When CdZn3O4 (R-3m) is calculated with DFT-PBEsol (remark: doubtful: the gap is so narrow that the bands may be inverted), the m_h* (harmonic average over directions) is 0.752 m0.
When tetragonal ZnTl2Se4 (P-42m, No. 111) is calculated with TASK, the m_h* (harmonic average over directions) is 0.259 m0.
We ran DFT-r2SCAN on trigonal Cs3RbNa2As2 (P3m1, No. 156) (remark: doubtful) and found that its m_h* (harmonic average over directions) is 2.536 m0.
We ran TM on KIrSe2 (R3m) and found that its m_h* (harmonic average over directions) is 0.984 m0.
We ran PBEsol+D3 on tetragonal AgInGeTe4 (I-4, No. 82) (remark: doubtful: the gap is so narrow that the bands may be inverted) and found that its m_h* (harmonic average over directions) is 0.093 m0.
When monoclinic Cd8S6TeSe (Pm, No. 6) is calculated with DFT-PBEsol, the m_h* (harmonic average over directions) is 0.281 m0, the G_Hill is 16.35 GPa, the VRH Young's modulus is 44.75 GPa, the ν (Hill average) is 0.369 and the isotropic aggregate V_P is 3.905 km/s.
We ran DFT-r2SCAN on cubic ordered SrSe0.25S0.75 (Pm-3m, No. 221) and found that its m_h* (harmonic average over directions) is 0.527 m0, its max. Γ phonon freq. (computed cell) is 204.0 cm⁻¹ and its mixing energy relative to SrS and SrSe in the Fm-3m structure is 10.94 meV/atom.
When monoclinic In2Ga4AsP3Sb2 (C2, No. 5) is calculated with DFT-r2SCAN, the m_h* (harmonic average over directions) is 0.103 m0.
When rhombohedral CaGeTe2 (R-3m, No. 166) is calculated with DFT (LDA), the m_h* (harmonic average over directions) is 0.628 m0.
We ran DFT-PBEsol on tetragonal ordered Mo0.5W0.5S3 (P4/n, No. 85) (remark: doubtful: it relaxed to a cell whose proportions differ from the given one's by over 8%) and found that its m_h* (harmonic average over directions) is 0.853 m0, its G_Hill is 19.88 GPa, its VRH Young's modulus is 48.86 GPa, its elastic constant C11 is 146.4 GPa and its elastic constant C12 is 32.79 GPa.
When monoclinic Ag2HgGeS2Se2 (C2, No. 5) is calculated with mBJ (remark: doubtful), the m_h* (harmonic average over directions) is 0.471 m0.
When NaCl-type BaTe is calculated with DFT-r2SCAN, the m_h* (harmonic average over directions) is 0.428 m0.
When InAlWO6 (P-31c) is calculated with DFT-r2SCAN, the m_h* (harmonic average over directions) is 1.770 m0.
When rhombohedral Mg2Hg5S7 (R3m, No. 160) is calculated with r²SCAN+rVV10+SOC, the m_h* (harmonic average over directions) is 0.314 m0.
We ran r²SCAN-L on tetragonal ordered AlAs0.4Sb0.6 (I-4m2, No. 119) and found that its m_h* (harmonic average over directions) is 0.237 m0.
When Fr6H2Br3Cl (Cm) is calculated with DFT-HSE06 (remark: doubtful), the m_h* (harmonic average over directions) is 7.094 m0.
We ran DFT-PBEsol on monoclinic Na4GaI2Cl3 (Cm, No. 8) (remark: doubtful) and found that its m_h* (harmonic average over directions) is 2.751 m0.
We ran optPBE-vdW on trigonal BaTaNbF6 (P312, No. 149) (remark: doubtful) and found that its m_h* (harmonic average over directions) is 0.264 m0.
We ran DFT-r2SCAN on monoclinic InGaS2Te (Cc, No. 9) (remark: doubtful) and found that its m_h* (harmonic average over directions) is 1.917 m0.
We ran DFT-PBEsol on monoclinic CsZnSbBr4Cl2 (C2, No. 5) and found that its m_h* (harmonic average over directions) is 5.879 m0, its G_Hill is 4.47 GPa, its VRH Young's modulus is 12.12 GPa, its max. Γ phonon freq. (computed cell) is 225.4 cm⁻¹, its mixing energy relative to CsZnSbCl6 and CsZnSbBr6 in the P312 structure is -0.174 meV/atom and its ν (Hill average) is 0.357.
When monoclinic Sb4Se4I3Cl (Cm, No. 8) is calculated with r²SCAN+D3(BJ), the m_h* (harmonic average over directions) is 0.927 m0, the max. Γ phonon freq. (computed cell) is 212.6 cm⁻¹ and the mixing energy relative to SbSeCl and SbSeI in the R-3m structure is 3.458 meV/atom.
We ran DFT-r2SCAN on cubic perovskite CsHgF3 (-1.2% biaxial strain in the (111) plane) (remark: doubtful) and found that its m_h* (harmonic average over directions) is 0.865 m0.
We ran MS1 on rhombohedral NaBe4P3 (R-3m, No. 166) and found that its m_h* (harmonic average over directions) is 0.456 m0.
When rhombohedral BaNiF6 (R-3, No. 148) is calculated with HLE17 (remark: doubtful), the m_h* (harmonic average over directions) is 6.622 m0.